Simulation summary

formula	symmetry	functional	result
intermetallic Pd14GaSn	No. 123	r²SCAN	C_abs/V of a small sphere in water (400–700 nm) 18 μm²/μm³; C_abs/V of a small sphere in water (700–1350 nm) 3.9 μm²/μm³
Rb2NdPuTe4	P2/m	r2SCAN+rVV10	CBM effective mass 15.00 mₑ
ZrPtCuAl	F-43m	r²SCAN	shear modulus 30.2 GPa; Young modulus 85.4 GPa; transverse contraction ratio 0.41; density 9.84 g/cm3; bulk modulus 167 GPa; A^U 0.42
Cs2AsBrCl6	Fm-3m	r2SCAN+rVV10	nearest-neighbour As–Cl distance 2.33 Å; nearest-neighbour Br–Cl distance 3.04 Å; nearest-neighbour Cs–Cl distance 3.81 Å
Cu3AuF8 (copper gold fluoride)	No. 2	HSE06	maximum magnitude of the atomic-sphere moment μ(Cu) 0.82 μ_B; maximum magnitude of the atomic-sphere moment μ(Au) 0.59 μ_B
CoSbP2O8	No. 2	r2SCAN+U	hole mass 18° off [1−10] 7.0 mₑ; hole mass 20° off [110] 20 mₑ
LaGeF7	No. 14	r²SCAN	nearest-neighbour Ge–F distance 1.80 Å; nearest-neighbour La–F distance 2.31 Å
Na(H2)(SH)	Pmc21	HSE06	calculated E_gap 4.43 eV
InAlSb2 (indium aluminum antimonide)	No. 122	r2SCAN+rVV10	DOS effective mass m_d* of the conduction band 0.10 mₑ; effective DOS N_c (T = 300 K) 8.4e+17 cm^-3; ΔE to next CB 0.00 eV; effective mass (holes) 0.37 mₑ; valence band DOS mass 0.99 mₑ; effective density of states in the valence band at 300 K 2.5e+19 cm^-3
Fe(CF3SO3)2·6H2O	No. 2	r2SCAN+U+rVV10	volume 10.2 A^3/atom
Na2CaNiF6 (sodium calcium nickel fluoride)	No. 14	r2SCAN+U	magnetic moment on the nickel atom 1.75 μ_B
NaDySe2 (sodium dysprosium selenide)	No. 166	r2SCAN+rVV10	K_0 45 GPa
vendidaite (Al2(SO4)(OH)3Cl·6H2O)	-	r2SCAN+rVV10	unsigned quadrupole coupling constant (QCC) of S 0.794 MHz; highest nuclear quadrupole resonance frequency of sulfur 0.440 MHz; principal EFG component V_zz at the Cl site -1.09 ×10²¹ V/m²; asymmetry parameter η of the Cl EFG tensor 0.09; unsigned quadrupole coupling constant (QCC) of Cl 2.16 MHz; highest nuclear quadrupole resonance frequency of chlorine 1.08 MHz
intermetallic ErAuIn	No. 189	r²SCAN	nearest-neighbour Au–In distance 2.81 Å; nearest-neighbour Er–Au distance 3.05 Å
intermetallic Mg2Pd2Ga	No. 15	r²SCAN	heat of formation -0.61 eV per atom
ZnMoO4 (zinc molybdenum oxide)	No. 14	r²SCAN	elastic constant C44 26.6 GPa; elastic constant C55 30.8 GPa; elastic constant C66 21.2 GPa; elastic constant C15 -11.0 GPa; elastic constant C25 -4.0 GPa; elastic constant C35 -15.8 GPa
ZrCo5P2	Immm	r²SCAN	volume 11.7 A^3/atom
OsFr2O2F4	No. 12	r2SCAN + SOC	bandgap (r2SCAN, SOC included) 1.61 eV
Cs3RbK2I6 (cesium rubidium potassium iodide)	No. 12	r2SCAN+rVV10	calculated E_gap 4.42 eV
Mn2FeInC (manganese iron indium carbide)	No. 123	r²SCAN	shear modulus 75.6 GPa; Young modulus 190 GPa; transverse contraction ratio 0.26; density 7.43 g/cm3; bulk modulus 129 GPa; A^U 0.17
rhombohedral Ni3S2	-	r²SCAN	principal EFG component V_zz at the Ni site -2.19 ×10²¹ V/m²; asymmetry parameter η of the Ni EFG tensor 0.87; unsigned quadrupole coupling constant (QCC) of Ni 8.57 MHz; highest nuclear quadrupole resonance frequency of nickel 4.79 MHz; principal EFG component V_zz at the S site 0.99 ×10²¹ V/m²; asymmetry parameter η of the S EFG tensor 0.00
Hf5Ni2Pt	Ibam	r²SCAN	real part of the dielectric function at 633 nm -3.1; imaginary part of the dielectric constant at a wavelength of 633 nm 22
CaLaIrO6 (calcium lanthanum iridium oxide)	No. 163	r²SCAN	magnetic moment on the iridium atom 0.77 μ_B; magnetic moment on the oxygen atom 0.12 μ_B
Pt3Cu2Au	P-3m1	r²SCAN	principal EFG component V_zz at the Cu site -2.51 ×10²¹ V/m²; asymmetry parameter η of the Cu EFG tensor 0.00; unsigned quadrupole coupling constant (QCC) of Cu 13.4 MHz; highest nuclear quadrupole resonance frequency of copper 6.68 MHz